First-principles data

An iron-on-osmium substitution (Fe_Os) in OsAl (Pm-3m) (element-rich limits at μ_i = μ_i(pure element) or where a vacancy formation energy reaches zero, other compounds neglected) was studied in PBEsol on r2SCAN geometries (remark: not checked against measurements), where its dissolution energy of Fe from bulk Fe (Os-rich) equals 0.33 eV and its dissolution energy of Fe from bulk Fe (Al-rich) equals -0.38 eV.
Hf_i in amorphous Si3N4 (charge state 0, averaged over the lowest-energy site in each cell) was studied in HSE06 on r2SCAN geometries (remark: not checked against measurements; a learned potential made the glass; the guest binds to a flaw of the glass in some cells), where its solution energy relative to a free hafnium atom equals -6.77 eV.
A sodium-on-silicon substitution (Na_Si) in NbSi2 (P6_222) (element-rich limits at μ_i = μ_i(pure element) or where a vacancy formation energy reaches zero, other compounds neglected) was studied in r²SCAN (remark: not checked against measurements), where its dissolution energy of Na from bulk Na (Nb-rich) equals 2.38 eV and its dissolution energy of Na from bulk Na (Si-rich) equals 3.19 eV.
Within r²SCAN, K_i in amorphous Ir45Ta55 (relaxed from the largest voids, site-averaged) (remark: not checked against measurements; a learned potential made the glass) is found to have a solution energy with respect to elemental bulk K of 5.00 eV and a saddle-point energy of the lowest-barrier hop relative to bulk K of 7.33 eV.
an added W atom in organosilicate glass (SiCOH), methyl-to-silicon ratio 2:3 (charge state +2, E_F at midgap, averaged over the lowest-energy site of each cell) was studied in HSE06 on r2SCAN geometries (remark: not checked against measurements; the glass is a bond-switching model), where its solution energy relative to a free tungsten atom equals -0.70 eV.
An iron-on-tantalum substitution (Fe_Ta) in Ta4N5 (I4/m) was studied in r²SCAN (remark: not checked against measurements), where its solution energy of Fe relative to bulk Fe and bulk Ta equals 2.30 eV.
Co on Si's site in Pd2Si (P-62m) (the lowest of the inequivalent sites) was studied in PBEsol on r2SCAN geometries (remark: not checked against measurements), where its solution energy of Co relative to bulk Co and bulk Si equals 3.01 eV.
A scandium-on-tantalum substitution (Sc_Ta) in Ta2N (P-31m) was studied in r²SCAN (remark: not checked against measurements), where its solution energy of Sc relative to bulk Sc and bulk Ta equals -0.90 eV.
One triplet O2 molecule in amorphous-phase Sc2O3 (most favorable site in one cell, center to nearest glass atom 2.09 Å before insertion, shortest contact after insertion 2.22 Å for O–O) was studied in r2SCAN+rVV10 (remark: not checked against measurements; a learned potential made the glass; the search can miss sites where the gas takes an electron or reacts; the gas is partly an ion, which semilocal DFT favours; some of the gas's spin passes to the glass), where its gas insertion energy E_ins (w.r.t. the free gas, negative for binding) equals 1.36 eV and its zero-point energy (ZPE) contribution to the energy of solution equals 0.06 eV.
Interstitial boron (B_i) in Ta2AlC (P6_3/mmc) (most stable site, B replaces C and kicks it off its lattice site, B bonded to 6 Ta, displaced C off-lattice, B from B2H6 releasing H2) was studied in RPBE on rescaled r2SCAN geometries (remark: not checked against measurements; the lowest interstitial has a host atom off its site, which may take a high barrier to reach; in the undisturbed crystal it would dissolve less, bind to vacancies more strongly and perhaps move faster), where its solution energy E_sol excluding zero-point energy equals 1.10 eV and its heat of solution with the ZPE correction calculated in r2SCAN equals 0.80 eV.
Interstitial rhodium (Rh_i) in Ta (Im-3m) was studied in r²SCAN (remark: not checked against measurements), where its Rh defect formation energy (reference: elemental bulk Rh) equals 2.60 eV.
Within PBEsol on r2SCAN geometries, an extra Ge atom in amorphous TiO2 (charge +4, Fermi level at mid-gap, mean over cells' lowest sites) (remark: not checked against measurements; a learned potential made the glass) is found to have a solution energy with respect to elemental bulk Ge of -3.06 eV and a solution energy relative to a free germanium atom of -7.21 eV.
Within optB86b-vdW on r2SCAN geometries, Bi on Al's site in Mo3Al (Pm-3n) (remark: not checked against measurements) is found to have a solution energy of Bi relative to bulk Bi and bulk Al of 2.82 eV.
Within r²SCAN, a chromium-on-aluminum substitution (Cr_Al) in PtAl2 (Fm-3m) (element-rich limits at μ_i = μ_i(pure element) or where a vacancy formation energy reaches zero, other compounds neglected) (remark: not checked against measurements) is found to have a dissolution energy of Cr from bulk Cr (Pt-rich) of 0.07 eV and a dissolution energy of Cr from bulk Cr (Al-rich) of 1.52 eV.
an extra In atom in amorphous Y2O3 (charge 0, mean over cells' lowest sites) was studied in r2SCAN+rVV10 on r2SCAN geometries (remark: not checked against measurements; a learned potential made the glass), where its solution energy with respect to elemental bulk In equals 1.55 eV and its solution energy relative to a free indium atom equals -1.10 eV.
Interstitial osmium (Os_i) in TiSi2 (Cmcm) was studied in RPBE on r2SCAN geometries (remark: not checked against measurements), where its Os defect formation energy (reference: elemental bulk Os) equals 1.41 eV.
Within PBEsol on r2SCAN geometries, interstitial rhodium (Rh_i) in MoC (P-6m2) (remark: not checked against measurements; it pushes an atom of C off its site) is found to have a Rh defect formation energy (reference: elemental bulk Rh) of 8.88 eV.
Within RPBE on r2SCAN geometries, Ge_i in amorphous Ru70Ta30 (relaxed from the largest voids, site-averaged) (remark: not checked against measurements; a learned potential made the glass) is found to have a solution energy with respect to elemental bulk Ge of -0.43 eV.
A cadmium-on-silicon substitution (Cd_Si) in WSi2 (I4/mmm) was studied in r²SCAN (remark: not checked against measurements; may not be converged with the cell's size), where its solution energy of Cd relative to bulk Cd and bulk Si equals 2.71 eV.
A ruthenium-on-zirconium substitution (Ru_Zr) in ZrSi2 (Cmcm) was studied in RPBE on r2SCAN geometries (remark: not checked against measurements), where its solution energy of Ru relative to bulk Ru and bulk Zr equals 2.45 eV.
Sn_i in amorphous LaAlO3 (charge state +2, E_F at midgap, averaged over the lowest-energy site of each cell) was studied in DD-PBE0 on r2SCAN geometries (remark: not checked against measurements; a learned potential made the glass), where its solution energy relative to a free tin atom equals -2.57 eV.
Within PBEsol on r2SCAN geometries, Co_i in amorphous GeSe (charge state +1, E_F at midgap, averaged over the lowest-energy site of each cell) (remark: not checked against measurements; a learned potential made the glass; charge or spin leaves the guest in some cells) is found to have a solution energy with respect to elemental bulk Co of -0.24 eV and a solution energy relative to a free cobalt atom of -6.06 eV.
A niobium-on-aluminum substitution (Nb_Al) in RhAl (Pm-3m) (element-rich limits at μ_i = μ_i(pure element) or where a vacancy formation energy reaches zero, other compounds neglected) was studied in r²SCAN (remark: not checked against measurements), where its dissolution energy of Nb from bulk Nb (Rh-rich) equals 0.10 eV and its dissolution energy of Nb from bulk Nb (Al-rich) equals 1.88 eV.
Ti_i in amorphous Ta40W35Si25 (relaxed from the largest voids, site-averaged) was studied in r²SCAN (remark: not checked against measurements; a learned potential made the glass; the glass settled further at some sites), where its solution energy with respect to elemental bulk Ti equals 0.68 eV.